[r2SCAN meta-GGA] CH₄N₂Se in Pmc2₁, +5.4% shear strain between [100] and [001]: directionally averaged hole effective mass (harmonic mean) = 1.190 m0
[mTASK] hexaiododisilane in R3̄: directionally averaged hole effective mass (harmonic mean) = 1.938 m0
[TASK] InSiTe₃, two-dimensional crystal, -1.5% biaxial strain in its plane: directionally averaged hole effective mass (harmonic mean) = 0.349 m0
[SOGGA] Li₃NbS₂Se₂ in Cmm2, -0.8% biaxial strain in the (100) plane (remark: doubtful): directionally averaged hole effective mass (harmonic mean) = 1.732 m0
[r2SCAN meta-GGA] ordered LiO₄I₀.₅Br₀.₅ in I4̄m2 (remark: doubtful): directionally averaged hole effective mass (harmonic mean) = 3.805 m0
[DFT (PBEsol)] silica in P2₁, +1.5% shear strain between [100] and [010]: directionally averaged hole effective mass (harmonic mean) = 2.361 m0, total energy per atom referenced to zero strain = 0.244 meV/atom, σ_shear = 0.345 GPa
[PBEsol+D3(BJ)] ordered K₀.₅Na₀.₅SrCl₃ in R3, +2.25% uniaxial strain along [11-20], other dimensions held (remark: doubtful): directionally averaged hole effective mass (harmonic mean) = 1.808 m0
[DFT (PBEsol)] MnCd₇SeTe₇ in Pmm2: directionally averaged hole effective mass (harmonic mean) = 0.138 m0, largest atomic spin magnetic moment = 4.235 μ_B
[r2SCAN meta-GGA] BaAu₂SiSe₄ in I222: directionally averaged hole effective mass (harmonic mean) = 0.466 m0
[HSE06 hybrid DFT] CsHgTlCl₆ in P312 (remark: doubtful): directionally averaged hole effective mass (harmonic mean) = 4.614 m0
[MGGAC] Y₂SiMoO₈ in I4̄ (remark: doubtful): directionally averaged hole effective mass (harmonic mean) = 4.202 m0
[TPSS] 2H-BaNiO3 in P63/mmc: directionally averaged hole effective mass (harmonic mean) = 2.136 m0
[DFT-LDA] SrCu2O2 in I41/amd: directionally averaged hole effective mass (harmonic mean) = 0.752 m0
[r2SCAN meta-GGA] Sc₄YN₅ in I4/m: directionally averaged hole effective mass (harmonic mean) = 0.357 m0
[DFT-LDA] MgLi₂SiS₂Se₂ in C2: directionally averaged hole effective mass (harmonic mean) = 1.327 m0
[DFT (PBEsol)] KCdCO₃F in P6̄m2, at 1.5 GPa (remark: doubtful): directionally averaged hole effective mass (harmonic mean) = 6.179 m0
[PBEsol+D3] SrAsH in R3m, +0.75% biaxial strain in the (0001) plane: directionally averaged hole effective mass (harmonic mean) = 0.230 m0, total energy per atom referenced to zero strain = 0.448 meV/atom, ⟨σ∥⟩ (tension positive) = 0.538 GPa
[DFT-LDA] InGaAl₅N₇ in R3m: directionally averaged hole effective mass (harmonic mean) = 0.741 m0
[r²SCAN+D3(BJ)] C8H22N2O20 in P-1 (remark: doubtful): directionally averaged hole effective mass (harmonic mean) = 6.429 m0
[DFT (PBEsol)] CsTiSe₂ in C2/c (remark: doubtful: the gap is so narrow that the bands may be inverted): directionally averaged hole effective mass (harmonic mean) = 2.923 m0
[HSE06 hybrid DFT] NaBaLaBr6 in P3, -1% biaxial strain in the (0001) plane (remark: doubtful): directionally averaged hole effective mass (harmonic mean) = 0.856 m0
[HLE17] sodium tetraselenophosphate in Pmn2₁ (remark: doubtful): directionally averaged hole effective mass (harmonic mean) = 2.640 m0
[HSE06 hybrid DFT] YTaN₂O in Pmc2₁, at 10 GPa (remark: doubtful): directionally averaged hole effective mass (harmonic mean) = 1.728 m0
[r²SCAN+D3(BJ)] tetrafluorobenzene in P2₁/c (remark: doubtful): directionally averaged hole effective mass (harmonic mean) = 3.314 m0
[r2SCAN meta-GGA] ordered GaP₀.₂As₀.₄Sb₀.₄ in I4̄m2: directionally averaged hole effective mass (harmonic mean) = 0.090 m0, GH = 42.02 GPa, polycrystalline Young's modulus (Hill) = 103.8 GPa, elastic stiffness c11 = 128.5 GPa, elastic stiffness c12 = 20.58 GPa
[GLLB-SC] GeH8 in I-4m2, at 1 GPa: directionally averaged hole effective mass (harmonic mean) = 2.994 m0
[rVV10] C10H8N2S2 in P21/c, at 1 GPa: directionally averaged hole effective mass (harmonic mean) = 1.153 m0
[TASK] Sr₂MgSe₃ in P3̄m1: directionally averaged hole effective mass (harmonic mean) = 0.543 m0
[SCAN] Ga₅AlP₂As₄ in Pmm2, +1.8% shear strain between [010] and [001]: directionally averaged hole effective mass (harmonic mean) = 0.185 m0, total energy per atom referenced to zero strain = 1.387 meV/atom, σ_shear = 1.123 GPa
[r2SCAN meta-GGA] Sr3CaO4 in Cmmm: directionally averaged hole effective mass (harmonic mean) = 0.892 m0, GH = 63.83 GPa, polycrystalline Young's modulus (Hill) = 157.4 GPa, νH = 0.233, polycrystalline longitudinal sound velocity = 6.293 km s⁻¹
[r2SCAN meta-GGA] LuOH in R3̄m: directionally averaged hole effective mass (harmonic mean) = 0.818 m0, GH = 60.66 GPa, polycrystalline Young's modulus (Hill) = 157.9 GPa, elastic stiffness c11 = 231.1 GPa, elastic stiffness c12 = 104.3 GPa
[r²SCAN+D3(BJ)-ATM] C₁₀H₁₀Br₄N₂Zn in P2₁/c, on the lattice of C10H10Cl4N2Zn (remark: doubtful): directionally averaged hole effective mass (harmonic mean) = 3.518 m0